Calculated properties

| compound | functional | result |
|---|---|---|
| cubic silicon (111) with a trigonal tin disulfide (0001) overlayer, fit 3 | r²SCAN+rVV10 | shortest distance across 2.14 Å |
| P63/mmc Ti(0001) on R-3 MgTiO3(0001) | r²SCAN+rVV10 | shortest distance across 1.96 Å; interface dipole 2.58 eV |
| Pm-3m TaIr3(110) on R-3m Bi2Te3(0001) | r²SCAN+rVV10 | shortest distance across 2.66 Å; interface dipole -0.0689 eV |
| rhombohedral Bi₂Te₂S (0001) with a cubic titanium nitride (100) overlayer, fit 2 | r²SCAN+rVV10 | shortest distance across 3.12 Å; interface dipole -1.21 eV |
| orthorhombic thorium disulfide (001) with a tetragonal titanium aluminide (101) overlayer, fit 2 | r²SCAN+rVV10 | shortest distance across 2.38 Å; interface dipole 0.762 eV |
| triclinic Fe₃Al₂Si₃ (001) with a hexagonal lanthanum (0001) overlayer | r²SCAN+rVV10 | shortest distance across 2.64 Å; interface dipole -1.17 eV |
| cubic aluminum phosphide (110) with a cubic FeCo (110) overlayer | r²SCAN+rVV10 | shortest distance across 2.33 Å; interface dipole 0.626 eV |
| I4/mmm MoSi2(001) on F-43m ZnS(110) | r²SCAN+rVV10 | shortest distance across 2.28 Å; interface dipole -0.145 eV |
| trigonal CaZn₂As₂ (0001) with a hexagonal Mo₂GaC (0001) overlayer | r²SCAN+rVV10 | shortest distance across 2.56 Å; interface dipole 0.855 eV |
| I4/mmm WSi2(101) on P3121 Se(10-10) | r²SCAN+rVV10 | shortest distance across 2.30 Å; interface dipole 1.07 eV |
| cubic gallium phosphide (100) with a cubic yttrium phosphide (100) overlayer, fit 2 | r²SCAN+rVV10 | shortest distance across 2.78 Å; interface dipole -1.04 eV |
| rhombohedral bismuth telluride (0001) with a rhombohedral bismuth (0001) overlayer | r²SCAN+rVV10 | shortest distance across 3.65 Å; interface dipole -0.404 eV |